the study of doping limits (r2SCAN, against HSE06's band edges) run on MgZn5O6 in Pmn21 finished: n-type doping limit below the conduction-band bottom = -1.42 eV, p-type doping limit above the valence-band top = 0.31 eV
r2SCAN meta-GGA run on KWO3 in Pm-3m, species: K O2 finished: mean energy to give off all its K as a solid = 2.41 eV per K atom, mass that it can give off as K = 14.4 %, mean energy to give off all its O2 = 7.77 eV per molecule, mass that it can give off as O2 = 17.7 %